DFT results

formula	system	theory	remark	result
substitutional N on an O site with added H near the amorphous SiO2/amorphous InGaZnO4 interface	depth in a-InGaZnO4 = 1.1 Å, relative to interface 2	HISS	one site in one model; the defect moves or rebonds away from this site; an unsure charge correction; the passivant doesn't stay bonded at the defect; includes a wider rearrangement of the stack; not checked against measurements	binding energy (positive if bound) relative to a free H atom (Fermi level at mid-gap of amorphous InGaZnO4) 3.23 eV
B on Si's site with added H near the interface of pseudomorphic Si0.75Ge0.25 on Si(001)	located in Si, interface 1 at a distance of 0.7 Å	HSE06	one site in one model; not checked against measurements	binding energy (positive if bound) relative to a free H atom (Fermi level at the VBM of Si0.75Ge0.25) 2.02 eV; binding energy (positive if bound) relative to a free H atom (Fermi level at mid-gap of Si0.75Ge0.25) 1.56 eV; binding energy (positive if bound) relative to a free H atom (Fermi level at the CBM of Si0.75Ge0.25) 1.10 eV
N dangling bond (backed by two Si) with added H near the interface of Si3N4 on the polar faces of GaN	3.3 Å inside the a-Si3N4 layer, measured from interface 1 with the Ga-face (0001) of GaN	HSE06	one site in one model; the defect moves or rebonds away from this site; a lower structure may be missing; not checked against measurements	binding energy (positive if bound) relative to a free H atom (Fermi level at mid-gap of GaN) 3.88 eV; binding energy (positive if bound) relative to a free H atom (Fermi level at the CBM of GaN) 2.27 eV
F on N's site with added H near the interface of Al2O3 on GaN(0001)	Al2O3/GaN interface 1, gallium-polar (0001) orientation of the GaN, 4.7 Å into the GaN	HSE06	one site in one model; its depth differs with its charge; not checked against measurements	binding energy (positive if bound) relative to a free H atom (charge +2 before and after) 0.09 eV; binding energy (positive if bound) relative to a free H atom (Fermi level at the VBM of GaN) 2.67 eV